Computed values

| compound | space group | theory | result |
|---|---|---|---|
| Ba<sub>2</sub>LaBiO<sub>6</sub> | Fm-3m | DFT (r2SCAN) | frequency of the uppermost O NQR line 1.19 MHz |
| Ba<sub>2</sub>TiPoO<sub>6</sub> | Fm-3m | DFT (r2SCAN) | frequency of the uppermost O NQR line 0.865 MHz |
| K<sub>2</sub>LiAlCl<sub>6</sub> | Fm-3m | DFT (r2SCAN) | frequency of the uppermost Cl NQR line 11.2 MHz |
| Ba<sub>2</sub>ThIrO<sub>6</sub> | Fm-3m | DFT (r2SCAN) | frequency of the uppermost O NQR line 1.03 MHz |
| Ag3PS4 | P-43n | DFT (r2SCAN) | frequency of the uppermost S NQR line 14.9 MHz |
| LiFeI4 | P-42c | r2SCAN+U+rVV10 | frequency of the uppermost I NQR line 157 MHz |
| PbMgGeCl<sub>6</sub> | P-31c | r2SCAN+rVV10 | frequency of the uppermost Cl NQR line 8.55 MHz |
| Y<sub>2</sub>FeCoSi<sub>2</sub> | P-4m2 | DFT (r2SCAN) | frequency of the uppermost Co NQR line 5.60 MHz; electric field gradient V<sub>zz</sub> at Si -0.86 ×10²¹ V/m²; η<sub>Q</sub>(Si) 0.82 |